Calculations on ZrTiS2Se2 (space group No. 164) with LDA (remark: doubtful: it includes the strain energy of another functional's geometry) yield a formation energy of -1.41 eV per atom. With PBE+D3(BJ), we obtain for a sheet of W3S5Te (space group No. 8) (1 monolayer) a formation energy of -0.70 eV per atom.